wurtzite ZnO (space group P63mc), In on Zn's site next to N on O's site, charge +1, spin 1/2, about C1 symmetry, nucleus: Zn with 3 O at 1.93 to 1.96 Å and 1 N at 2.12 Å, 2.12 Å from the atom with the most spin | HSE | zinc-67 nuclear quadrupole coupling constant (NQCC) 36.2 MHz | η_Q 0.26 | site spin magnetisation (Voronoi-cell integration) 0.064 electrons | l = 0 projected spin population in the atom's PAW sphere -0.005 electrons | integrated p spin density inside the atomic PAW sphere 0.027 electrons | d-orbital spin population in the atom's PAW sphere 0.040 electrons